## SiH2F2 adsorbed on Si/Ti-terminated C54-TiSi2(131) (axes a < b < c)
r²SCAN+rVV10//rev-vdW-DF2 results
remark: the same calculation in rev-vdW-DF2 missed its lab check; some starts fell apart, so it may be short-lived
adsorption energy (negative values indicate binding): -1.39 eV
ΔE_form with HF, SiH4 and H2 gases as the energy reference: -3.99 eV